First-principles data

r²SCAN+rVV10 on rescaled PBEsol geometries run on platinum (Pt) (Fm-3m, cubic), Cu solute atom at the (111) surface, (332) vicinal, no reconstruction, step B (close-packed, triangular microfacet), 12.8 Å terraces, 1 Cu/8.3 Å of step (remark: not checked against measurements) finished: terrace-to-step segregation energy (lowest-energy site on each, positive for enrichment at steps) = 0.17 eV, change in step line energy upon Cu segregation from the terrace to the step edge = -21 meV/Å, log₁₀(θ_step/θ_terrace) for the most favorable step and terrace sites in the dilute Boltzmann limit at 25 °C = 2.9, log₁₀(θ_step/θ_terrace) for the most favorable step and terrace sites in the dilute Boltzmann limit at 200 °C = 1.8, log₁₀(θ_step/θ_terrace) for the most favorable step and terrace sites in the dilute Boltzmann limit at 400 °C = 1.3
PBEsol run on molybdenum (Mo) (Im-3m, cubic), Ag solute atom at the (110) surface, unreconstructed vicinal (5 4 -1) surface, steps along [1-11], terrace width 11.5 Å, one Ag atom per 8.1 Å of step length (remark: not checked against measurements) finished: terrace-to-step segregation energy (lowest-energy site on each, positive for enrichment at steps) = 0.45 eV, change in step line energy upon Ag segregation from the terrace to the step edge = -55 meV/Å, log₁₀(θ_step/θ_terrace) for the most favorable step and terrace sites in the dilute Boltzmann limit at 25 °C = 7.6, log₁₀(θ_step/θ_terrace) for the most favorable step and terrace sites in the dilute Boltzmann limit at 200 °C = 4.8, log₁₀(θ_step/θ_terrace) for the most favorable step and terrace sites in the dilute Boltzmann limit at 400 °C = 3.4
RPBE on rescaled PBEsol geometries run on Cu (Fm-3m), solute Ag on the (100) surface, unreconstructed, with the step along [011], on the vicinal (9 -1 1) surface with terraces 11.4 Å wide, one Ag per 7.6 Å of step (remark: not checked against measurements; the binding is too near zero to tell its sign) finished: terrace-to-step segregation energy (lowest-energy site on each, positive for enrichment at steps) = 0.05 eV, change in step line energy upon Ag segregation from the terrace to the step edge = -7 meV/Å, log₁₀(θ_step/θ_terrace) for the most favorable step and terrace sites in the dilute Boltzmann limit at 25 °C = 0.9, log₁₀(θ_step/θ_terrace) for the most favorable step and terrace sites in the dilute Boltzmann limit at 200 °C = 0.6, log₁₀(θ_step/θ_terrace) for the most favorable step and terrace sites in the dilute Boltzmann limit at 400 °C = 0.4
RPBE on rescaled PBEsol geometries run on Pd (Fm-3m), solute In on the (111) surface, unreconstructed, with the B step (close-packed, with a triangular microfacet), on the vicinal (332) surface with terraces 12.7 Å wide, one In per 8.2 Å of step (remark: not checked against measurements; the binding is too near zero to tell its sign) finished: terrace-to-step segregation energy (lowest-energy site on each, positive for enrichment at steps) = 0.05 eV, change in step line energy upon In segregation from the terrace to the step edge = -5 meV/Å, log₁₀(θ_step/θ_terrace) for the most favorable step and terrace sites in the dilute Boltzmann limit at 25 °C = 0.8, log₁₀(θ_step/θ_terrace) for the most favorable step and terrace sites in the dilute Boltzmann limit at 200 °C = 0.5, log₁₀(θ_step/θ_terrace) for the most favorable step and terrace sites in the dilute Boltzmann limit at 400 °C = 0.3
PBEsol run on ruthenium metal (Ru) (P63/mmc, hexagonal), atomic N_ads on the (0001) face, A step (close-packed, square microfacet) of the unreconstructed stepped (01-19) surface, 10.5 Å mean terrace width, A/B steps alternating, 1 N every 8.1 Å along the step (remark: not checked against measurements; the binding is too near zero to tell its sign) finished: terrace-to-step segregation energy (lowest-energy site on each, positive for enrichment at steps) = 0.05 eV, change in step line energy upon N segregation from the terrace to the step edge = -6 meV/Å, log₁₀(θ_step/θ_terrace) for the most favorable step and terrace sites in the dilute Boltzmann limit at 25 °C = 0.8, log₁₀(θ_step/θ_terrace) for the most favorable step and terrace sites in the dilute Boltzmann limit at 200 °C = 0.5, log₁₀(θ_step/θ_terrace) for the most favorable step and terrace sites in the dilute Boltzmann limit at 400 °C = 0.4
PBEsol run on nickel (Ni) (Fm-3m, cubic), Au solute atom at the (111) surface, unreconstructed stepped (557) surface with 12.0 Å wide terraces and close-packed A-type steps ({100}-type microfacets), one Au every 7.3 Å along the step direction (remark: not checked against measurements) finished: terrace-to-step segregation energy (lowest-energy site on each, positive for enrichment at steps) = 0.20 eV, change in step line energy upon Au segregation from the terrace to the step edge = -28 meV/Å, log₁₀(θ_step/θ_terrace) for the most favorable step and terrace sites in the dilute Boltzmann limit at 25 °C = 3.4, log₁₀(θ_step/θ_terrace) for the most favorable step and terrace sites in the dilute Boltzmann limit at 200 °C = 2.2, log₁₀(θ_step/θ_terrace) for the most favorable step and terrace sites in the dilute Boltzmann limit at 400 °C = 1.5
r²SCAN+rVV10 on rescaled PBEsol geometries run on elemental silver (Ag) (Fm-3m, cubic), atomic Cl_ads on the (111) face, unreconstructed stepped (557) surface with 14.1 Å wide terraces and close-packed A-type steps ({100}-type microfacets), one Cl every 8.6 Å along the step direction (remark: not checked against measurements) finished: terrace-to-step segregation energy (lowest-energy site on each, positive for enrichment at steps) = 0.14 eV, change in step line energy upon Cl segregation from the terrace to the step edge = -16 meV/Å, log₁₀(θ_step/θ_terrace) for the most favorable step and terrace sites in the dilute Boltzmann limit at 25 °C = 2.4, log₁₀(θ_step/θ_terrace) for the most favorable step and terrace sites in the dilute Boltzmann limit at 200 °C = 1.5, log₁₀(θ_step/θ_terrace) for the most favorable step and terrace sites in the dilute Boltzmann limit at 400 °C = 1.0